Simulation summary

r²SCAN+SOC gives Se substituting for Te (4-fold site) in PdTe4 (Pmna) (1 in 32) (remark: doubtful: it includes the strain energy of another functional's geometry) a substitution energy E_sub of 0.12 eV.
r²SCAN+D3(BJ) gives As incorporated on the O sublattice in Cs1 Cu1 K4 O2 Se1 (#123) (substitution level 1/8) a substitution energy E_sub of 4.19 eV.
PET-MAD-S 1.6 (machine-learned potential) predicts that Ge substituting for Pb in a sheet of PbFAt (1 in 8) has a substitution energy E_sub of 1.64 eV.
WC predicts that Sn incorporated on the In sublattice in In1 O1 Y3 (#221) (substitution level 1/8) (remark: doubtful: it includes the strain energy of another functional's geometry) has a substitution energy E_sub of -0.24 eV.
HSE predicts that Zn incorporated on the In sublattice (next to 2 Ca, 8 In and 2 Rh) in Ca1 In4 Rh1 (#51) (substitution level 1/16) (remark: doubtful: it includes the strain energy of another functional's geometry) has a substitution energy E_sub of 0.22 eV.
r²SCAN+rVV10 predicts that Sb substituting for W (site 1 of 2) in NbW3Se8 (Imm2) (1 in 6) has a substitution energy E_sub of 3.55 eV.
HSE gives N incorporated on the C sublattice (site 2 of 2) in C7 Ge1 Si8 (#216) (substitution level 1/28) (remark: doubtful: it includes the strain energy of another functional's geometry) a substitution energy E_sub of -0.45 eV.
r²SCAN+rVV10 gives Ta incorporated on the Sr sublattice in antiferrodistortive strontium titanate (substitution level 1/8) a substitution energy E_sub of 6.29 eV.
HSE gives Li incorporated on the Ga sublattice (9-fold site) in Ca1 Co2 Ga3 (#63) (substitution level 1/12) a substitution energy E_sub of 1.07 eV.
rVV10 gives P incorporated on the S sublattice (site 4 of 4) in Pb6 S4 Se1 Te1 (#8) (substitution level 1/12) a substitution energy E_sub of 2.18 eV.
HSE gives Sn incorporated on the Si sublattice (next to 2 Ge and 2 Si) in Ge1 Si2 (#10) (substitution level 1/16) (remark: doubtful: it includes the strain energy of another functional's geometry) a substitution energy E_sub of 0.65 eV.
r²SCAN gives As incorporated on the O sublattice (site 2 of 2) in red lead (#135) (substitution level 1/16) a substitution energy E_sub of 3.99 eV.